Calculated properties

monoclinic V3O7 (P2_1/m, monoclinic) | r²SCAN+U (remark: the magnetic order is undecided) | lead of parallel spins over the best other order 1 meV per magnetic atom
cubic BiAuBa2 (Fm-3m, cubic) | HSE06 | computed band gap 0.77 eV
hexagonal Ti5P3H (P6_3/mcm, hexagonal) | r2SCAN | largest atomic moment 0.36 μB | magnetisation 0.18 T | size of the spin polarisation at Fermi level 27 % | lead of parallel spins over the best other order 4 meV per magnetic atom
tetragonal Fe2Ba3O6 (I4/mmm, tetragonal) | r2SCAN | density 6.02 g/cm³ | energy above competing phases -31 meV/atom | cohesive energy 5.39 eV/atom